First-principles data

The reaction [C5H8N]* + Hf(NMe2)4 → NMe2* + [C5H8N]Hf(NMe2)3* (Hf(NMe2)4 = tetrakis(dimethylamido)hafnium) at a full inhibitor layer of pentanenitrile (bound by BuCN → C5H8N* + ½ H2; 2.7 per nm²) on clean W(110) surface (1.48 nm² cell) was studied in r2SCAN+rVV10, where its net Bader charge of the reacting W atom at the TS equals 0.54 e and its net Bader charge of the reacting Hf atom at the TS equals 2.41 e.
Within r2SCAN+rVV10, the reaction Ru(dmbd)(CO)3 → Ru(dmbd)(CO)2* + CO (Ru(dmbd)(CO)3 = tricarbonyl(2,3-dimethylbutadiene)ruthenium) on TiN(111), with a full layer of O in the places of the next N, and H on one O in three (0.93 nm² cell) is found to have a bond distance of the new Ru-O bond in the final state of 2.33 Å.
Within transition-state theory on HSE06-D3(BJ)//r2SCAN+rVV10, Si(NCO)4 adsorbed on methylated a-SiO2 representing SiOCH, with surface densities of 2.8 nm⁻² for Si-CH3 and 1.4 nm⁻² for OH (1.45 nm² cell, gas at 10 Pa) (remark: not checked against measurements; one patch of a glass that a learned potential made; the slab may have a lower form) is found to have a log10 of the equilibrium fractional coverage by the intact molecule at 250 °C, ignoring reactions of -7.2.
Within transition-state theory on HSE06-D3(BJ)//r2SCAN+rVV10, the reaction Hf(NMe2)4 → Hf(NMe2)3* + NMe2* (Hf(NMe2)4 = tetrakis(dimethylamido)hafnium) at a full inhibitor layer of aniline (bound by aniline → C6H6N* + H*; 1.7 per nm²), less one molecule per cell, on clean a-HfO2 surface (1.19 nm² cell, gas at 10 Pa) (remark: not checked against measurements; from a constrained structure, not a true saddle; one patch of a glass that a learned potential made; other bonds change too; the constraint may raise the top; the reference layer relaxed to a lower form; with estimated vibrations) is found to have a log kb (base 10, backward reaction, s⁻¹) at 250 °C of -6.4.
The reaction Ir(MeCp)(chd) → Ir(MeCp)* + chd* (Ir(MeCp)(chd) = (1,3-cyclohexadiene)(methylcyclopentadienyl)iridium) on bare Cu(111) (0.88 nm² cell, gas at 10 Pa) was studied in transition-state theory on r2SCAN+rVV10 (remark: this method missed its lab check on sticking probabilities; a by-product's leaving isn't counted; the product can fall back, so it assumes a further step that takes 1 s; with estimated vibrations), where its log10 of the site-normalised net rate (s⁻¹) at 150 °C, parallel reactions not considered equals -2.0, its log10 of the site-normalised net rate (s⁻¹) at 250 °C, parallel reactions not considered equals -2.3, its log10 of the site-normalised net rate (s⁻¹) at 350 °C, parallel reactions not considered equals -3.6 and its log10 of the site-normalised net rate (s⁻¹) at 450 °C, parallel reactions not considered equals -4.7.
Within r2SCAN+rVV10, tris(acetylacetonato)ruthenium adsorbed on clean Ru(0001) surface (1.57 nm² cell) (remark: crowded by its periodic images; the adsorbed molecule has a nearly broken bond) is found to have an E_ads of the molecule (negative = bound) of -4.89 eV.
Within HSE06-D3(BJ)//r2SCAN+rVV10, H2 adsorbed on amorphous WO3 with 4.1 OH per nm² (a model of tungsten's native oxide), carrying the product of O-H* + Ru(EtCp)(NC4H4) → O-Ru(EtCp)* + pyrrole (1.46 nm² cell) (remark: not checked against measurements; includes a rearrangement of the surface; one patch of a glass that a learned potential made; the reference surface relaxed to a lower form) is found to have an E_ads of the molecule (negative = bound) of -0.61 eV.
Within optB88-vdW//r2SCAN+rVV10, H2 adsorbed on a-TiO2, 4.1 OH·nm⁻², with O-Ru(C5H5)(CO)2* from CpRu(CO)2Et (O-H* + RuCpEt(CO)2 → O-Ru(C5H5)(CO)2* + C2H6) (1.46 nm² cell) (remark: not checked against measurements; one patch of a glass that a learned potential made) is found to have an E_ads of the molecule (negative = bound) of -0.12 eV.
The reaction O-H* + Ru(acac)3 → O-Ru(acac)2* + Hacac (Ru(acac)3 = tris(acetylacetonato)ruthenium) on hydroxylated (-111) surface of monoclinic ZrO2, with 4.5 bridging OH groups per nm² (1.33 nm² cell) was studied in HSE06-D3(BJ)//r2SCAN+rVV10 (remark: r2SCAN+rVV10 missed its lab check on barriers; crowded by its periodic images), where its ETS relative to the separated reactants equals -0.74 eV.
The reaction [C6H5N]H* + ZnEt2 → [C6H5N]ZnEt* + C2H6 (ZnEt2 = diethylzinc) at a full inhibitor layer of aniline (bound by aniline + OH* → C6H6N* + H2O; 4.5 per nm²), less one molecule per cell, on amorphous Al2O3 with 7.2 OH per 100 Å² of surface (1.11 nm² cell) was studied in HSE06-D3(BJ)//r2SCAN+rVV10 (remark: not checked against measurements; one patch of a glass that a learned potential made; the slab has a lower form), where its ΔE_rxn (separated reactants → adsorbed products) equals -0.94 eV.
Bis(ethylcyclopentadienyl)ruthenium adsorbed on β-Si3N4(0001) slab with surface densities of 6.0 nm⁻² for Cl and 6.0 nm⁻² for NH (1.50 nm² cell) was studied in r2SCAN+rVV10 (remark: not checked against measurements), where its E_ads of the molecule (negative = bound) equals -0.57 eV.
Within RPBE//r2SCAN+rVV10, the reaction Ru(tmm)(CO)3 → Ru(CO)3* + tmm* (Ru(tmm)(CO)3 = tricarbonyl(trimethylenemethane)ruthenium) on 0.50 ML O/Mo(110) in the (2×1) phase (3-fold hollow sites) (1.12 nm² cell) (remark: not checked against measurements) is found to have a reaction energy from the separated reactants to the adsorbed products, with the surface annealed of 1.48 eV.